First-principles data

Crystal & Space group & Case & Theory & Remark & Result & experimental value \\
\hline
(As2)(As4S4) & P-4m2 & (101) surface & r2SCAN+rVV10 & - & surface energy 0.10 J/m^2 & - \\
orthorhombic potassium platinum iridium oxide KPtIr$_{2}$O$_{6}$ & Cmmm & - & PBEsol & - & magnetic moment per atom 0.00 Bohr magnetons per atom & - \\
orthorhombic nickel chromium tungsten oxide Ni$_{2}$CrWO$_{8}$ & Amm2 & gap: G0W0, wavelength: 193, period: 100, width: 30, height: 150 & r2SCAN with the gap of VASP's G₀W₀@r2SCAN, with independent particles & - & n (film, λ = 193 nm) 2.02; film extinction coefficient at 193 nm 1.01 & - \\
Ti6O & P-31c & - & r2SCAN & - & B$_{0}$ 141 GPa & - \\
hexagonal terbium scandium boride TbScB$_{4}$ & P6/mmm & - & r2SCAN & - & electron-phonon resistivity at 300 K 13.3 uOhm cm & - \\
orthorhombic Cs$_{2}$Ge$_{3}$Hf$_{3}$O$_{16}$RbSb & Cmc2$_{1}$ & (110)-oriented surface & r2SCAN & - & ionization potential (IP) 4.64 eV & - \\
rhombohedral lead tin telluride PbSnTe$_{2}$ & R-3m & - & phonons at Γ and the response to a field (r2SCAN+rVV10) & - & polar phonon effective energy ħω_eff 15 meV & - \\
orthorhombic tungsten molybdenum oxide WMo$_{2}$O$_{6}$ & Pbcn & - & Boltzmann equation in r2SCAN+U & without scattering by spins & κ$_{lat}$ anisotropy ratio (max/min) at room temperature from BTE calculations using r2SCAN with a Hubbard U correction 1.48; lattice thermal conductivity along the least conductive direction at room temperature (BTE, r2SCAN+U) 14.02 W/m·K; mean phonon thermal conductivity κ$_{ph}$ at room temperature calculated using r2SCAN with a Hubbard U correction 18.0 W/m·K & - \\
rhombohedral Ru$_{4}$SeTe$_{7}$ & R3 & - & HSE06 & - & atomic volume 21.3 Å^3/atom & - \\
LaCuAsO & P4/nmm & - & r2SCAN & - & B$_{0}$ 84 GPa & - \\
orthorhombic lanthanum ruthenium nitride La$_{2}$RuN$_{3}$ & Immm & (013)-oriented surface & r2SCAN+rVV10 & - & surface energy 1.64 J/m^2 & - \\
monoclinic Ag$_{2}$Al$_{2}$STe$_{3}$ & C2 & - & strained cells' levels (r2SCAN, without spin-orbit coupling) & - & electron DP constant 4.4 eV & - \\
triclinic As$_{5}$CdCuSi$_{3}$ & P1 & temperature: 300, mass of: Cd, mass: 65.0 & Boltzmann equation in PET-MAD, on a structure that the potential relaxed and DFT didn't, with Cd's mass set to 65 & - & coherence fraction κ$_{C}$/κ$_{L}$ at room temperature (MLIP, BTE, one element's mass changed) 0.86 %; 4ph share of the total scattering rate of heat-carrying phonons at room temperature (phonon BTE with an ML potential, mass substitution on one element) 9.3 %; mean free path above which phonons carry half of the heat at room temperature (Boltzmann transport equation, machine-learned potential, altered mass for one element) 212.6 nm; κ$_{lat}$(300 K) along the a axis from the BTE with MLIP force constants and mass substitution on one element 10.68 W/m·K; BTE-calculated LTC along the b axis at room temperature using a machine-learned force field with one element assigned a different mass 10.14 W/m·K; c-axis κ$_{L}$ at room temperature (MLIP, phonon BTE, one element's mass modified) 10.38 W/m·K & - \\
tetragonal Nb$_{5}$Sb$_{2}$Si & I4/mcm & - & r2SCAN+rVV10 & - & B$_{0}$ 182 GPa & - \\
triclinic O$_{20}$SbV$_{7}$ & P1 & - & r2SCAN+rVV10 & - & ρ$_{calc}$ 3.75 g/cm³ & - \\
WSe2 & P63mc & (10-16) surface & r2SCAN+rVV10 & may be polar & surface energy 1.18 J/m^2 & - \\
hexagonal beryllium tantalum oxide BeTa$_{2}$O$_{4}$ & P6$_{3}$/mmc & - & HSE06 & - & E$_{f}$ -2.43 eV atom⁻¹ & - \\
hexagonal yttrium copper silicide YCuSi & P6$_{3}$/mmc & - & r2SCAN & - & rigidity modulus 61 GPa; Young modulus 151 GPa & - \\
orthorhombic tantalum molybdenum nitride Ta$_{3}$Mo$_{3}$N$_{4}$ & Amm2 & (001)-oriented surface & r2SCAN & - & surface energy 1.40 J/m^2 & - \\
Ca2C & Fm-3m & - & HSE06 & - & E$_{f}$ 0.38 eV atom⁻¹ & - \\
trigonal C$_{5}$S$_{7}$Sc$_{12}$ & P-31m & - & r2SCAN & - & B$_{0}$ 128 GPa & - \\
rhombohedral Sb2Se3 & R-3m & - & HSE06 & - & theoretical smallest direct gap 0.33 eV & Sb2Se3 (orthorhombic, Pnma): smallest direct gap = 1.17 eV (298 K) \\
TiNb2C3 & Immm & - & r2SCAN & - & Fermi-surface variation of the superconducting energy gap Δ calculated with r2SCAN 35 %; clean-limit coherence length (r2SCAN) 79 nm; clean-limit London penetration depth (r2SCAN) 41 nm; r2SCAN product λ⟨ω²⟩ of EPC constant and mean square phonon frequency 1324 meV²; r2SCAN logarithmically averaged phonon energy ħω_log 33.6 meV; superconducting thermodynamic critical field B$_{c}$ at T = 0 K 79 mT & - \\
SrCu2O3 & Cmmm & - & r2SCAN+U & - & theoretical smallest direct gap 1.90 eV & - \\